Computed values

clean Mo(110) surface, reaction [C4H7O]* + MoOCl4 → Cl* + [C4H7O]MoOCl3* at a full inhibitor layer of butanal (bound by butanal → C4H7O* + ½ H2; 5.9 per nm²), slab cell with a surface area of 1.54 nm² by r2SCAN+rVV10 (remark: not checked against measurements) -> adsorbed-product state energy with respect to the isolated reactants -0.06 eV
CCHCHCHC(C)CHC* dissociation to CCHC(C)CHCHCC* + H* on CO/Ru(0001) with 3.9 CO species/nm², lateral cell area: 1.02 nm² by RPBE//rev-vdW-DF2 (remark: not checked against measurements) -> reaction energy at infinite separation of the adsorbed species 0.59 eV
hydroxylated monoclinic ZrO2(-111) surface with a bridging OH density of 4.5 nm⁻², reaction O-H* + (O)2Zr(NMe2)2* → (O)3Zr(NMe2)* + HNMe2 (later ligand exchange; following O-H* + Zr(NMe2)4 → O-Zr(NMe2)3* + HNMe2 and then O-H* + O-Zr(NMe2)3* → (O)2Zr(NMe2)2* + HNMe2; the grafted Zr is bonded to four O of the surface), lateral cell area of 1.33 nm² by rev-vdW-DF2//r2SCAN+rVV10 (remark: not checked against measurements; may be largely strain; the initial surface has a lower form) -> reaction energy ΔEr to the isolated products 1.34 eV, E_rxn, adsorbed final state, no desorption -0.19 eV
amorphous SiO2, reaction Si-O + HF → Si-F + H-O of one molecule with one Si-O bond, at one 1.65 Å bond picked for a low product, with the attacked Si bonded to 4 O, and the leaving O to 2 Si at an angle of 157° to the bond by rev-vdW-DF2 on r2SCAN+rVV10 geometries (remark: the same calculation in r2SCAN+rVV10 missed its lab check on reaction energies; a learned potential made the glass) -> reaction energy ΔE referenced to the isolated molecule and the bare glass, negative if favorable -0.98 eV